Computed values

## reaction Rh(C2H4)2(acac)* → Rh(CH3C(O)CHC(CH2)O)(C2H4)2* + H* on Rh(111) precovered with 5.7 NH per nm², 1.57 nm² cell, acac: acetylacetonate
harmonic transition-state theory on r2SCAN+rVV10//rev-vdW-DF2 results
remark: the same calculation in rev-vdW-DF2 missed its lab check on clean surfaces' barriers; the barrier may be far too high, as the path may not begin at the reactant's lowest pose; the slab's lower magnetic state isn't used; may be too fast, as any rise to the separated fragments isn't counted
log10 of the forward rate constant in s⁻¹ at 200 °C: 5.7
log10 of the forward rate constant in s⁻¹ at 300 °C: 6.6
log10 of the forward rate constant in s⁻¹ at 400 °C: 7.2